- rhombohedral SrAg2Zn in R3m, point defect Ag_{i}[0], supercell of 32 atoms: r2SCAN largest host-atom relaxation distance 0.651 Å
- Au3Ag4In2 in C2/m, (100) surface, 8.8 Å film: HSE06 vacuum work function 4.14 eV
- tetragonal La2Zn4SnGe3 in P-4m2, point defect Sn_{Ge}[0] (4-fold site), supercell of 30 atoms: HSE06 density of states N(E) averaged over approximately EF ± 0.4 eV 0.319 states/eV per atom
- CuAlSSe in Cc, Sn substituting for Al, 1 in 10: HSE06 calculated widest DOS gap near the Fermi level EF 0.996 eV, calculated electronic gap between occupied and empty levels 0.590 eV, total spin magnetic moment of the cell 1 μ_B, largest atomic spin magnetic moment 0.167 μ_B
- Ag3Te in C2/m, neutral Te vacancy, 32-atom cell: r2SCAN density of states N(E) averaged over approximately EF ± 0.4 eV 0.189 states/eV per atom
- tetragonal Ba2YAg3Bi4 in P-4m2, point defect v_{Ag}[0] (5-fold site), 30-atom host supercell, chemical potentials taken from the elemental phases: r2SCAN E_form -0.37 eV
- monoclinic InGaP2(010) in Cm, 8.0 Å slab: r2SCAN calculated Eg^dir 1.939 eV; vs expt.: bulk Ga0.5In0.5P (alloy, F-43m): band gap = 1.9 eV (298 K, direct, random alloy (disordered Ga/In))
- trigonal CsTiO6I in P312, point defect O_{i}[0], supercell of 27 atoms: r2SCANh calculated widest DOS gap near the Fermi level EF 3.248 eV, calculated electronic gap between occupied and empty levels 3.248 eV
- monoclinic Pd2AsTe in P21/c, point defect Ge_{As}, substitution level 1/8: BEEF-vdW density of states N(E) averaged over approximately EF ± 0.4 eV 0.467 states/eV per atom
- YbAl2Si2 in P-3m1, (11-20) surface, 4.1 Å film: PBEsol specific surface energy 1.15 J/m2
- tetragonal Ti3GaC(100) in P4/mbm, 5.8 Å slab: HSE06 calculated band gap Eg 0.00 eV
- orthorhombic Ti4AgIn3 in Fmmm: r2SCAN cell length a 5.885 Å, b lattice parameter 5.888 Å, c-axis lattice parameter 17.00 Å
- cubic Ti3Sn in Pm-3m, point defect Ga_{Ti}, substitution level 1/24: r2SCAN average bond length at the dopant site (12 nearest neighbors) 2.914 Å, volume change per atom -0.338 %
- monoclinic Zn3GeTe2F6 in C2, point defect O_{i}[0], supercell of 36 atoms: HSE06 calculated widest DOS gap near the Fermi level EF 2.760 eV, calculated electronic gap between occupied and empty levels 2.760 eV
- orthorhombic Cd3Se2Te(010) in Imm2, 13.2 Å slab: r2SCAN CBM depth below vacuum 4.25 eV
- tetragonal Ca4Al2N in I41/amd: r2SCAN density of states N(E) averaged over approximately EF ± 0.4 eV 0.337 states/eV per atom
- orthorhombic CdHg4Se3Te2(100) in Imm2, 4.5 Å slab: r2SCAN VBM depth below vacuum 5.42 eV
- trigonal BaTlAs in P3m1: PET-OMat-S (machine-learned potential) (remark: without LO-TO splitting) top zone-centre optical mode 131 cm⁻¹
- monoclinic CaGa4O7 in C2/c, point defect Ge_{Ga} (site 1 of 2), substitution level 1/8: optB88-vdW (remark: doubtful: it includes the strain energy of another functional's geometry) substitutional energy 2.28 eV
- tetragonal TaRh in P4/nmm: r2SCAN cell length a 3.260 Å, c-axis lattice parameter 6.031 Å, density 14.71 g/cc, mean nearest-neighbor separation 2.615 Å, minimum nearest-neighbour distance 2.615 Å
- orthorhombic Sc2Ni2Si in Immm: PBEsol formation energy from the elements -0.75 eV/atom
- Y2TeSe in P4mm, (110) surface, 5.8 Å film: PBEsol mean nearest-neighbor separation 2.915 Å, slab thickness between the outermost nuclei 3.920 Å, minimum nearest-neighbour distance 2.814 Å
- orthorhombic MnAl2 in Cmcm, point defect Tl_{Al} (next to 6 Al and 6 Mn), substitution level 1/24: PBEsol (remark: not the ground state) density of states N(E) averaged over approximately EF ± 0.4 eV 0.543 states/eV per atom, near-EF spin polarization -31.53 %, total spin magnetic moment of the cell 20.05 μ_B, largest atomic spin magnetic moment 1.939 μ_B
- cubic KNa2P(110) in Fm-3m, 12.7 Å slab: LAK CBM depth below vacuum 2.40 eV